Calculated properties

| crystal | case | functional | remark | barrier height above an intermediate [eV] | transition state energy E_TS referenced to the non-interacting reactants [eV] | reverse barrier from the adsorbed products [eV] | overall ΔE‡ including the desorption step (greatest rise from any state to any that follows it) [eV] |
|---|---|---|---|---|---|---|---|
| α-cristobalite SiO2(101) with 4.9 single silanols per nm² | reaction O-H* + Si2Cl6 + NMe3 → O-Si(SiCl3)Cl2* + NMe3·HCl (first ligand exchange; SiCl3 = trichlorosilyl), 1.63 nm² cell | HSE06-D3(BJ)//r2SCAN+rVV10 | r2SCAN+rVV10 missed its lab check on barriers; a higher saddle may lie on the way; other bonds change too; the relay never takes the proton | 1.31 | -1.04 | 1.81 | 1.43 |